Calculated properties

Formula, Space group, Case, Functional, Remark, Fermi contact hyperfine parameter a of ¹¹⁵In [MHz], ¹¹⁵In dipolar hyperfine coupling T (A∥ = A_iso + 2T) [MHz]
bixbyite In2O3, Ia-3, "Ga on In's site next to Mo on In's site, charge +2, spin 1/2, on the In site with 6 O at a mean 2.19 Å and the In site with 6 O at a mean 2.19 Å, about C1 symmetry, nucleus: In with 6 O at 2.12 to 2.29 Å, 3.38 Å from the atom with the most spin", DD-PBE0 on HSE06 geometries, the isotropic part lacks core polarization, 190, 4.75